In6NBr3 [Fm-3m] | PET-OMat-S (machine-learned potential) (remark: without LO-TO splitting) | top optical phonon 135 cm⁻¹